At the DFT (PBEsol) level, TiIrCoAl [F4̄3m] (at p = 16 GPa) shows a volume per atom of 12.4 A^3/atom. According to r2SCAN meta-GGA, Li₂MgSnS₄ [P2/m] (in the Li₂MgSnSe₄ lattice) (remark: without LO-TO splitting) has a highest-frequency Γ mode without LO–TO splitting of 321 1/cm. According to MACE-MPA-0 (machine-learned potential), Sc₂Ga [I4/mmm] has a lowest optical phonon frequency at Γ (imaginary shown as negative) of 140.5 1/cm. According to r2SCAN meta-GGA, Ba₃Si₅ [P6̄2m] (in the Sr₃Si₅ lattice) has a DOS near EF (about ±0.2 eV) of 0.328 states/eV per atom. At the DFT (PBEsol) level, TiRu2MoN4 [P3m1] shows a calculated density of 8.515 g/cm³, a mean NN distance of 2.041 angstrom, an a-axis length of 2.853 angstrom, a lattice parameter c of 11.12 angstrom and a mean distance between the ruthenium site and the 6 closest atoms of 2.185 angstrom. According to HSE06+BSE, KNaTl₂Br₄ [P2/m] has a 589 nm refractive index with excitonic contributions included of 2.233. According to SevenNet-0 (machine-learned potential), NbW4 [I4/mmm] has a volume per atom of 16.6 A^3/atom. According to DFT (PBEsol), Sr₂RuGa [R3m] (at p = 4.5 GPa) has a volume per atom of 27.3 A^3/atom. At the DFT (PBEsol) level, Rb₂CdF₂I₂ [I4/mmm] shows a volume per atom of 28.0 A^3/atom. At the AM05 level, HgZn₃Se₂Te₂ [Pm] shows a ΔHf of -0.36 eV atom⁻¹. According to PET-OMAD-S (machine-learned potential), BaSr₃Mg₂As₂P₂ [Cm] has a ΔHf of -1.05 eV atom⁻¹. At the HSE06+BSE level, Li₂ZrCl₆ [R3̄] shows a binding energy Eb of the lowest-energy direct exciton of 1.696 eV, a first bright exciton energy EX of 3.581 eV and a 589 nm refractive index with excitonic contributions included of 2.009.